Computed values

According to DFT (r2SCAN), the Ta-V-Pd compound Ta4VPd in Amm2 (uniaxial [100] strain of +3%, laterally clamped) has an average nearest-neighbour interatomic distance of 2.735 angstrom, a minimum distance from Ta to its nearest neighbors of 2.674 angstrom and a longest Ta bond length in the first coordination shell of 3.351 angstrom. At the hybrid DFT (HSE06) level, FeBi2F8 in C2/m (+1.5% biaxial strain in the (001) plane, other dimensions held) shows an average nearest-neighbour interatomic distance of 2.114 angstrom, a minimum distance from Bi to its nearest neighbors of 2.135 angstrom and a longest Bi bond length in the first coordination shell of 2.892 angstrom. At the DFT (r2SCAN) level, MoGe2 in P6222 (+1.5% biaxial strain in the (0001) plane, other dimensions held) shows an average nearest-neighbour interatomic distance of 2.658 angstrom, a minimum distance from Mo to its nearest neighbors of 2.658 angstrom and a longest Mo bond length in the first coordination shell of 2.816 angstrom. According to DFT (r2SCAN), the La-Ni-Pt-Al compound LaNi3PtAl6 in Amm2 (keeping the LaNi3PtGa6 lattice) has an average nearest-neighbour interatomic distance of 2.523 angstrom and an average Al-site bond length (first coordination sphere) of 2.710 angstrom.